compound; symmetry; theory; volume [Å³ per atom]
triclinic Pb7GdTh8SeCl47; P1; r2SCAN+rVV10; 28